Simulation summary

We ran r2SCAN+rVV10 on the reaction S (adatom) + Si (top layer) → S (top layer) + Si (adatom) (an adatom's exchange into the top layer) on clean Si(001)-2x1 (surface supercell of 2.36 nm²) (remark: a bare dimer is flat rather than buckled in some state; its electronic state is in doubt) and found that its zero-point energy correction to the activation energy is -0.04 eV.